Computed values

Cu2Ti3O8 (space group C2/m, monoclinic) was studied in r2SCAN shifted to the HSE06 gap, where its refractive index extrapolated to infinite wavelength equals 2.23, its high-frequency dielectric constant equals 4.95, its refractive index at a wavelength of 589 nm equals 2.30, its optical birefringence (λ → ∞) equals 0.143, its optical birefringence at 589 nm equals 0.168 and its constringence equals 21.
Within r2SCAN, NbW2 (space group Fmmm, orthorhombic) (remark: metallic, and in good metals electrons carry most of the heat) is found to have a bulk-to-shear modulus ratio of 2.37, a speed of sound (longitudinal) of 5.19 km s⁻¹, a transverse acoustic velocity of 2.70 km s⁻¹, an average sound velocity of 3.02 km s⁻¹, a θD of 353 K and a glass limit of κ_lat of 0.91 W/(m K).
Sr4CaF10 (space group I4/m) was studied in r2SCAN, where its E above hull equals 8 meV atom⁻¹, its crystal binding energy relative to isolated atoms equals 5.44 eV/atom and its calculated density equals 4.12 g/cm³.
indium(II) sulfide (space group R-3m, rhombohedral) was studied in r2SCAN+rVV10, where its bulk-to-shear modulus ratio equals 1.85, its speed of sound (longitudinal) equals 3.43 km s⁻¹, its transverse acoustic velocity equals 1.92 km s⁻¹, its average sound velocity equals 2.14 km s⁻¹, its θD equals 214 K and its glass limit of κ_lat equals 0.46 W/(m K).
Zr2CoCu (space group P21/m) was studied in r2SCAN, where its principal EFG component Vzz at the Co site equals 5.55 ×10²¹ V/m², its asymmetry parameter of the electric field gradient at Co equals 0.48, its abs(CQ) for Co equals 56.4 MHz, its highest Co NQR frequency equals 11.8 MHz, its principal EFG component Vzz at the Cu site equals 3.66 ×10²¹ V/m² and its asymmetry parameter of the electric field gradient at Cu equals 0.27.
aluminium monotelluride (space group P6_3/mmc, hexagonal) was studied in r2SCAN+rVV10, where its 11 component of the elastic stiffness tensor in Voigt notation equals 76.6 GPa, its 12 component of the elastic stiffness tensor in Voigt notation equals 20.5 GPa, its 13 component of the elastic stiffness tensor in Voigt notation equals 8.1 GPa, its 33 component of the elastic stiffness tensor in Voigt notation equals 29.4 GPa and its 44 component of the elastic stiffness tensor in Voigt notation equals 7.9 GPa.
Fe2Ti3P6O24Te (space group P1, triclinic) was studied in r2SCAN+U, where its net magnetization equals 0.17 μB/atom.
Within r2SCAN, La2B3Cl (space group P-6m2, hexagonal) is found to have a free-carrier plasma frequency of 1.65 eV, a square root of the mean-square Fermi velocity of 2.04 ×10⁵ m/s, a resistivity–mean free path product (ρλ) of 42.6 ×10⁻¹⁶ Ω m², an ωp,min of 1.63 eV, a highest plasma frequency ωp in any direction of 1.68 eV and a ρλ product along the best axis of 33.7 ×10⁻¹⁶ Ω m².